We ran r2SCAN on MoNb4 in I4/m, tetragonal and found that its N(E) within ~0.2 eV of EF is 1.123 states/eV per atom.
We ran r2SCAN on Pb2Lu2O7 in Fd-3m, cubic and found that its volume per atom is 13.4 Å³/atom.
We ran optB88-vdW on Sn2HfS6 in R-3, rhombohedral (at 2 GPa) and found that its volume per atom is 22.1 Å³/atom.
We ran optB86b-vdW on SnCdO3 in R3c, rhombohedral (remark: doubtful: it includes the strain energy of another functional's geometry) and found that its E − E(R-3) is 17.96 meV/atom.
We ran r2SCAN on ZnRu3 in P-6m2, hexagonal (+1% biaxial strain in the (10-10) plane) and found that its volume per atom is 13.8 Å³/atom.
When HgMg3O4 in P3m1, trigonal is calculated with PBEsol+U, the volume per atom is 13.1 Å³/atom.
When Al3Mn4Ge in P4/mmm, tetragonal is calculated with PET-OMat-S (machine-learned potential) (remark: doubtful: it relaxed to a cell whose proportions differ from the given one's by over 8%; without LO-TO splitting), the highest-frequency Γ mode without LO–TO splitting is 333 cm^-1.
We ran PBEsol+SOC on Na2FeO2 in P-3m1 (remark: not the ground state) and found that its N(E) within ~0.2 eV of EF is 0.468 states/eV per atom, its highest spin magnetic moment among all atomic sites is 3.857 μ_B and its maximum absolute m_orb over all atomic sites is 0.026 μ_B.
When TlInSeCl6 in I-4 is calculated with r2SCAN, the calculated band gap is 2.31 eV.
When Ga2O3 (C2/m) is measured, the smallest direct gap is 4.9 eV (β, ARPES). When β-Ga2O3 in C2/m, monoclinic is calculated with GW (G₀W₀@r2SCAN), the calculated smallest valence-to-conduction band gap at the same k-point is 4.584 eV.
We ran HSE06 on Ir2CuCr3Zr6 in Cmmm, orthorhombic and found that its N(E) within ~0.4 eV of EF is 0.593 states/eV per atom, its electron spin polarization in an energy window around EF is -35.54 % and its highest spin magnetic moment among all atomic sites is 3.313 μ_B.
We ran HSE06 on tetragonal zircon VBiO4 (+0.75% biaxial strain in the (001) plane) and found that its lattice strain perpendicular to the (001) planes is -0.453 %.
When RuAuCaSi2 in I-4m2, tetragonal is calculated with WC, the N(E) within ~0.2 eV of EF is 0.501 states/eV per atom.
When AgZn2Al in Pmmn (on the lattice of CuZn2Al) is calculated with r2SCAN+rVV10, the N(E) within ~0.2 eV of EF is 0.192 states/eV per atom.
When NiCuHf in I4mm, tetragonal (on the lattice of HfPdNi) is calculated with AM05, the N(E) within ~0.2 eV of EF is 0.415 states/eV per atom and the Fermi velocity averaged over the Fermi surface is 4.722 10⁵ m/s.
We ran r2SCAN on MgB2C2 in Pnnm (remark: without LO-TO splitting) and found that its highest-frequency Γ mode without LO–TO splitting is 1165 cm^-1.
We ran DD-RSH-CAM+SOC on Rb2FrI3 in P-3m1, trigonal and found that its calculated band gap is 6.02 eV.
We ran r2SCAN on β-CuRbC2 and found that its minimum optical phonon frequency ω_min at the Γ point (imaginary modes negative) is 42.94 cm^-1, its ε∞ (isotropic average) is 3.617, its polarization-averaged long-wavelength refractive index is 1.902 and its ne − no is 0.731.
We ran r2SCAN+rVV10 on V2CuO6 in P-1, triclinic (+1% uniaxial strain along [001]) and found that its magnetization M is 0.11 μ_B/atom.
When wurtzite-kesterite ZnCu2SiS4 (+0.75% biaxial strain in the (001) plane) is calculated with r2SCAN+D4, the elastic strain energy is 1.011 meV/atom and the average in-plane stress (tensile positive) is 1.216 GPa.
When Al2Se2S in Cm, monoclinic (on the lattice of Ga2Se2S) is calculated with evGW0@r2SCAN, the calculated band gap is 3.51 eV.
We ran DSH on O1-NiO2 in P-3m1 and found that its calculated smallest valence-to-conduction band gap at the same k-point is 3.460 eV.
When CrTa4 in I4/m, tetragonal is calculated with RPA@r2SCAN (remark: doubtful: it includes the strain energy of another functional's geometry), the ΔHf is 0.02 eV/atom.
When Zn2Hg2Se3S in C2, monoclinic is calculated with PBEsol, the isotropic aggregate VS is 1.768 km/s and the Debye characteristic temperature from elastic data is 203.7 K.